ordered Mg0.4Zn0.6S0.8Se0.2 in I-4m2, No. 119
functional: HSE06
calculated lowest direct band-gap energy E_dir: 3.477 eV
polycrystalline shear modulus in the Voigt-Reuss-Hill approximation: 26.26 GPa
modulus of elasticity (Hill average): 69.50 GPa
elastic stiffness c11: 110.9 GPa
elastic stiffness c12: 30.57 GPa
elastic stiffness c13: 54.35 GPa